Calculated properties

[r2SCAN] tetragonal chromium monoboride: nearest neighbours (B–B) = 1.77 Å, nearest neighbours (Cr–B) = 2.15 Å
[r²SCAN+U shifted to the HSE06 gap] AuV2O6 in Ibam, no. 72: refractive index at 589 nm (along a) = 2.39, refractive index at 589 nm (along b) = 2.66, refractive index at 589 nm (along c) = 0.80
[r2SCAN] magnesium hydroxide fluoride in Pnma, no. 62: bulk over shear modulus = 1.52, longitudinal sound speed = 7.12 km/s, transverse sound speed = 4.22 km/s, mean sound speed = 4.67 km/s, Debye temperature = 669 K, minimum lattice thermal conductivity = 2.0 W/(m K)
[r2SCAN] CaMgGa4 in P-6m2, no. 187: volume = 19.5 Å³/atom
[r2SCAN] MgAlF5·2H2O in Imma, no. 74: elastic constant (C44) = 48.2 GPa, elastic constant (C55) = 45.6 GPa, elastic constant (C66) = 52.4 GPa
[r²SCAN+U] BaLa2Mn2O7 in I4/mmm: mean interband ε2 from 800 to 2500 nm = 4.9
[r2SCAN] TlGeBrF6 in P1: mean electron effective mass = 0.51 m_e
[r2SCAN] Sr2Rh3CuSn4 in P-4m2, no. 115: states at the Fermi level = 0.54 per eV per atom